Calculated properties

* La dopant on the Hf site at the 180° (010) domain wall in orthorhombic Pca2_1 Hf0.5Zr0.5O2, same tetragonal pattern in both domains, no polar-layer offset, cation species alternating by plane along [001], defect charge -1, site (0, 0, 0) of the nonpolar parent cell, wall area per defect 53 Å²: r2SCAN on r2SCAN+rVV10 geometries (remark: not checked against measurements; the wall slides freely from some places; uncorrected for its images' field, which can attract the wall) binding energy to the wall (positive if they attract) 0.177 eV